First-principles data

Q: What does a mean-field microkinetic model on optB88-vdW//rev-vdW-DF2 (worse than guessing on published processes) give for thermal atomic layer deposition of rhodium on Rh(111) by sequential exposure to CpRh(CO)2, O3 and H2 (doses: 10 Pa for 2 s then 100 Pa for 10 s then 100 Pa for 10 s, with 5 s purges) (remark: this model missed its lab check; the model has no sink for the precursor's carbon, so any that stays limits growth; no sign that the precursor is stable)?
A: The T_max of the ALD window (temperature scan from 50 to 400 °C) is 400 °C.